Computed values

a-In–Ga–Zn–O with cation ratio In:Ga:Zn = 2:3:1, O atom (bonded to 1 In and 2 Ga at 1.83 to 2.06 Å), pristine, quenched model 3; HSE06 on r²SCAN geometries (remark: such values missed their lab check; a learned potential made the glass); C_Q(¹⁷O): 5.37 MHz
amorphous GaZnO_x (Ga/Zn = 1/5), O atom (bonded to 1 Ga and 3 Zn; to 1 Ga and 2 Zn without the defect; 3.87 Å from the defect) at an O vacancy (charge 0; the missing O was bonded to 1 Ga and 3 Zn; nearest metals Ga at 1.6 Å, Zn at 1.7 Å, Zn at 2.6 Å, Zn at 2.8 Å and Ga at 3.2 Å); HSE06 on r²SCAN geometries (remark: such values missed their lab check; a learned potential made the glass); C_Q(¹⁷O): 4.61 MHz
amorphous GaZnO_x (Ga/Zn = 1/1), O atom (bonded to 2 Ga and 1 Zn; 3.13 Å from the defect) at interstitial H (charge +1; as a hydroxyl; nearest metals Ga at 2.4 Å, Zn at 2.6 Å, Ga at 2.7 Å, Zn at 2.9 Å and Ga at 3.1 Å); r2SCAN meta-GGA (remark: such values missed their lab check; a learned potential made the glass); C_Q(¹⁷O): 4.93 MHz; electric field gradient asymmetry parameter: 0.76
a-In–Ga–Zn–O with cation ratio In:Ga:Zn = 5:1:3, O atom (bonded to 1 In, 1 Ga and 2 Zn; 3.21 Å from the defect) at an O vacancy holding one H (charge -1; as H on metal; the missing O was bonded to 2 In and 2 Zn; nearest metals In at 1.7 Å, In at 2.0 Å, Zn at 2.3 Å, Zn at 2.9 Å and Ga at 3.6 Å); HSE06 on r²SCAN geometries (remark: such values missed their lab check; a learned potential made the glass; it may ionize in a larger cell; metals trap two of the electrons, and in HSE06 such forms are almost never as stable as charge +1); C_Q(¹⁷O): -3.47 MHz
amorphous In-Zn oxide (In:Zn = 1:3), O atom (bonded to 1 In and 2 Zn; 3.47 Å from the defect) at an O vacancy holding one H (charge -1; as H on metal; the missing O was bonded to 1 In and 3 Zn; nearest metals Zn at 1.5 Å, Zn at 1.9 Å, In at 2.2 Å, Zn at 2.7 Å and Zn at 2.9 Å); LAK on r²SCAN geometries (remark: such values missed their lab check; a learned potential made the glass; it may ionize in a larger cell; metals trap two of the electrons, and in HSE06 such forms are almost never as stable as charge +1); C_Q(¹⁷O): 4.06 MHz
amorphous In-Ga-Zn oxide (In:Ga:Zn = 1:1:2), O atom (neighbours Zn at 1.87 Å (which has 3 O), Zn at 1.96 Å (4 O), Zn at 1.97 Å (5 O), In at 2.26 Å (5 O); 2.96 Å from the defect) at an O vacancy (charge +2; the missing O was bonded to 1 Ga and 2 Zn; nearest metals Zn at 2.4 Å, Zn at 2.5 Å, Ga at 3.0 Å, Zn at 3.1 Å and Ga at 3.3 Å); HSE06 on r²SCAN geometries (remark: such values missed their lab check; a learned potential made the glass); C_Q(¹⁷O): 2.38 MHz; electric field gradient asymmetry parameter: 0.61
amorphous In-Zn oxide (In:Zn = 1:5), O atom (bonded to 2 In and 2 Zn; 2.90 Å from the defect) at an O vacancy holding one H (charge -1; as H on metal; the missing O was bonded to 4 Zn; nearest metals Zn at 1.9 Å, Zn at 1.9 Å, Zn at 2.0 Å, Zn at 2.5 Å and In at 3.0 Å); r2SCAN meta-GGA (remark: such values missed their lab check; a learned potential made the glass; it may ionize in a larger cell; metals trap two of the electrons, and in HSE06 such forms are almost never as stable as charge +1; the sign means little, as η is near 1); C_Q(¹⁷O): -2.32 MHz; electric field gradient asymmetry parameter: 1
amorphous InGaO_x (In/Ga = 2/1), O atom (bonded to 2 In and 1 Ga; 3.45 Å from the defect) at an O vacancy (charge +2; the missing O was bonded to 3 In; nearest metals In at 1.8 Å, In at 2.1 Å, In at 2.5 Å, In at 3.3 Å and Ga at 3.3 Å); r2SCAN meta-GGA (remark: such values missed their lab check; a learned potential made the glass; includes a lasting rearrangement of the glass); C_Q(¹⁷O): 4.84 MHz; electric field gradient asymmetry parameter: 0.47